Simulation summary

At the r²SCAN+rVV10 level, the tungsten carbide (10-10) (P-6m2)/barium titanate (100) (Amm2) interface shows a shortest nearest-neighbour distance across the interface of 2.07 Å and an interfacial dipole energy of 0.20 eV.
According to r²SCAN, a TaPt2/AlGaN2(000-1) Schottky junction has an areal energy density of the interface of 2.03 J/m².
According to r²SCAN+rVV10, the Nb5N6(0001) (P63/mcm)/potassium selenide (111) (Fm-3m) interface has a shortest nearest-neighbour distance across the interface of 2.60 Å and an interfacial dipole energy of 2.82 eV.
At the r²SCAN+rVV10 level, P4/nmm HfSiS(001) on Pm-3m NbO(110) shows a work of separation of 1.11 J/m², a shortest nearest-neighbour distance across the interface of 2.47 Å and a Φ(HfSiS) − Φ(NbO) of 2.22 eV.
At the r²SCAN+rVV10 level, the HgCdTe2(100) (P-4m2) [zincblende (110)]/zinc tin phosphide (110) (I-42d) interface shows a work of separation of 0.66 J/m², a shortest nearest-neighbour distance across the interface of 2.48 Å and an interfacial dipole energy of -0.37 eV.
At the r²SCAN+rVV10 with HSE06 band edges level, a titanium aluminide (110) (P4/mmm) contact to silicon carbide (110) (F-43m) (remark: this method failed a lab check: a barrier's change between two metals on one substrate) shows an electron injection barrier of 0.53 eV and a hole injection barrier of 1.69 eV.
At the r²SCAN+rVV10 level, the YMg(100) (Pm-3m)/silica(101) (P43212) interface shows a shortest nearest-neighbour distance across the interface of 2.24 Å and an interfacial dipole energy of -0.98 eV.
According to r²SCAN, YCu2 on InGaP2(001) has an areal energy density of the interface of -1.20 J/m².
According to HSE, gallium oxide (01-12) (R-3c)/alumina(01-12) (R-3c), lattice match 2 (remark: this method missed its lab check) has an E_v(Ga2O3) - E_v(Al2O3) of 0.28 eV and an E_c(Ga2O3) - E_c(Al2O3) of -3.28 eV. In the lab, the interface of Ga2O3 with Al2O3 shows a valence band offset of 0.07 eV (Ga2O3's edge is the higher, film, ALD Al2O3, type I, error 0.20 eV, XPS) and a conduction band offset of 2.23 eV (Al2O3's edge is the higher, film, Al2O3 by ALD, type I, error 0.6 eV, XPS and REELS gaps).
At the HSE level, F_i at the Al0.5Ga0.5As/GaAs(001) heterointerface (incorporated dose: 1.56x10^14 at/cm2) shows a ΔE_seg (GaAs bulk → interface) of -0.87 eV, a ΔE_seg (Al0.5Ga0.5As bulk → interface) of -0.06 eV and a partition energy in Al0.5Ga0.5As relative to GaAs of -0.81 eV.
At the HSE06+SOC level, the interface of Si0.875Sn0.125 with Si0.25Ge0.75 on Si0.25Ge0.75(001) shows an E_c(Si0.25Ge0.75) - E_c(Si0.875Sn0.125) of 0.406 eV, an E_v(Si0.875Sn0.125) - E_v(Si0.25Ge0.75) of -0.250 eV, a theoretical bandgap of Si0.875Sn0.125 of 0.768 eV and a theoretical bandgap of Si0.25Ge0.75 of 0.925 eV.
At the r²SCAN level, Nb3Zr on top of a-HfO2 (remark: a learned potential made the glass; this method failed a lab check: effective work function on HfO₂) shows an effective workfunction Φ_eff of 3.622 eV.
At the r²SCAN with HSE06 band edges level, largely disordered NiTl on amorphous ZrO2 with 4.5 O/nm² between them (remark: a learned potential made the glass; doubtful) shows a hole injection barrier of 3.215 eV.
At the r²SCAN+rVV10 with HSE06 band edges level, R3m MoS2(0001) on Cmc21 BaMgF4(010) shows an E_v(MoS2) - E_v(BaMgF4) of 4.43 eV and an E_c(MoS2) - E_c(BaMgF4) of -3.62 eV.
According to r²SCAN+rVV10 with HSE06 band edges, a zirconium(0001) (P63/mmc) contact to KErTe2(0001) (R-3m) (remark: this method failed a lab check: a barrier's change between two metals on one substrate; 4f levels left out) has an electron injection barrier of 1.82 eV and a hole injection barrier of -0.17 eV.
According to r²SCAN+rVV10, hafnium silicate (101) (zircon structure) with a gold(001) overlayer (remark: this method failed a lab check: a work of adhesion's change between two substrates) has a work of separation of 0.95 J/m², a work of adhesion (lesser of the work of separation and twice the metal surface energy) of 0.95 J/m² and a contact angle (CA) of 109 degrees.
At the r²SCAN+rVV10 level, I-42d AgInTe2(001) on F-43m InSb(100), fit 2 (remark: not checked against measurements) shows an E_v(AgInTe2) - E_v(InSb) of -0.02 eV and an E_c(AgInTe2) - E_c(InSb) of 0.49 eV.
At the r²SCAN+rVV10 level, the TaMoN(001) (P4/nmm)/zirconium nitride (100) (Fm-3m) interface shows a work of separation of 1.38 J/m², a shortest nearest-neighbour distance across the interface of 2.27 Å and a Φ(TaMoN) − Φ(ZrN) of 0.59 eV.
At the r²SCAN+rVV10 with HSE06 band edges level, Pd(001) on CdF2(111) (fluorite structure) shows an electron injection barrier of 0.90 eV.
According to HSE, Ge replacing Al or Ga at the interface of AlAs grown on GaAs(001) (incorporated dose: 1.56x10^14 at/cm2) has a ΔE_seg (GaAs bulk → interface) of -0.03 eV, a ΔE_seg (AlAs bulk → interface) of 0.00 eV and a partition energy in AlAs relative to GaAs of -0.03 eV.
At the r²SCAN+rVV10 level, the V3B4(112) (Immm)/Ag2GeS3(100) (Cmc21) interface shows a shortest nearest-neighbour distance across the interface of 1.82 Å and an interfacial dipole energy of -0.80 eV.
At the r²SCAN+rVV10 level, the zinc aluminate (100) (Fd-3m)/barium stannate (100) (Pm-3m) interface shows a work of separation of 2.25 J/m², a shortest nearest-neighbour distance across the interface of 1.77 Å and an interfacial dipole energy of 0.30 eV.
According to r²SCAN+rVV10, I-42d CuBSe2(101) on R-3m CaCN2(01-12) has a work of separation of 0.60 J/m², a shortest nearest-neighbour distance across the interface of 2.00 Å and an interfacial dipole energy of 1.03 eV.
According to r²SCAN with HSE06 band edges, largely disordered LaTl on top of a-Al2O3 (remark: a learned potential made the glass; doubtful) has a hole injection barrier of 5.275 eV.